Within HSE06, Cd on the Mg site in half-Heusler MgNiSb [F-43m] (substituted fraction x = 1/8) is found to have a DOS near E_F (about ±0.4 eV) of 0.361 states/eV per atom. Bi on the Al site in B2 ruthenium aluminide (substituted fraction x = 1/16) was studied in PBEsol, where its DOS near E_F (about ±0.4 eV) equals 0.722 states/eV per atom. Within r²SCAN, the (101) face of tetragonal thallium monosulfide [I4/mcm] (5.1 Å slab) is found to have an E_vac − E_VBM of 5.1 eV. The (010) face of Pd4AuIn [C2/m] (5.9 Å slab) was studied in MVS, where its DOS near E_F (about ±0.2 eV) equals 0.629 states/eV per atom. Within TASK, CsLiMoO4 (lithium cesium molybdate) [P6_3] (remark: doubtful) is found to have an electron effective mass of 6.81 mₑ. Within PBEsol, the (110) face of Ti2TaBi [P4/mmm] (12.3 Å slab) is found to have an E_surf of 1.4 J m-2. A neutral Al-site vacancy (site 1 of 2) in ScGa3Al2N6 [R3] (supercell of 48 atoms) was studied in r2SCAN50, where its calculated energy gap between occupied and unoccupied states equals 3.721 eV, its total spin moment m_s of the cell equals 3 μB and its largest local magnetic moment (spin contribution) equals 0.684 μB. Within HISS, the (110) face of Rb2CaBr4 [C2/m] (8.2 Å slab) is found to have a calculated direct band gap of 5.781 eV. A neutral Ge antisite on the Pd site (4-fold site) in CaPd2GeSi [P4/nmm] (vs. pure elements, 40 atoms/cell) was studied in r2SCAN+SOC, where its energy of formation equals 1.1 eV. The (11-20) face of Ir2PdNi [R-3m] (4.0 Å slab) was studied in r²SCAN, where its DOS near E_F (about ±0.2 eV) equals 1.644 states/eV per atom. The (10-10) surface of ScHfP2 [R-3m] (6.4 Å film) was studied in HSE06, where its calculated electronic band gap equals 0.0 eV. Within LAK, Ba4Rh2AgAuN2 [I4/mmm] is found to have a DOS near E_F (about ±0.4 eV) of 0.419 states/eV per atom and an alloy formation enthalpy from the P4/mmm parent compounds Ba2RhAgN and Ba2RhAuN of 0.402 meV atom⁻¹. Within HSE06, the (10-10) surface of Sc3AsS2 [P-3m1] (12.9 Å film) is found to have a calculated electronic band gap of 0.0 eV. Fe on the Si site in ilmenite-type zinc metasilicate (substituted fraction x = 1/8) was studied in HSE06 (remark: doubtful: the run may have ended in a false, metastable or unconverged electronic or spin state), where its calculated largest E_g near the Fermi energy equals 3.199 eV, its calculated energy gap between occupied and unoccupied states equals 3.199 eV, its total spin moment m_s of the cell equals 2 μB and its largest local magnetic moment (spin contribution) equals 1.986 μB. The (110) face of FeCo3Ni2 [C2/m] (9.6 Å slab) was studied in PBEsol+DMFT, where its maximum dynamically screened moment of a d shell in the paramagnetic state equals 2.546 μB and its largest unscreened (instantaneous) d-shell local moment equals 2.769 μB. The (010) face of CdNiF4 [Cmmm] (10.4 Å slab) was studied in vdW-DF2 (remark: doubtful: it includes the strain energy of another functional's geometry), where its E_surf equals 0.6 J m-2.